Computed values

formula	symmetry	expt.	method	calculated band gap E_g [eV]
PtSe₂	Pa3̄	PtSe2 (1T, P-3m1): band gap 0.62 eV (film, bilayer, scanning tunneling spectroscopy)	hybrid DFT (HSE06)	0.0